Calculated properties

La₂Ir₂Zn (#127) by r²SCAN → density 10.66 g/cm³, energy above competing phases 158 meV/atom, cohesive energy 5.28 eV/atom, states at Fermi level 0.25 per eV per atom